Calculated properties

| Crystal | Symmetry | Theory | Density of states within about 0.2 eV of the Fermi level [states/eV per atom] | Mean Fermi velocity [10⁵ m/s] |
|---|---|---|---|---|
| SnHgSeTe | Pmm2 | revPBE | 0.218 | 6.940 |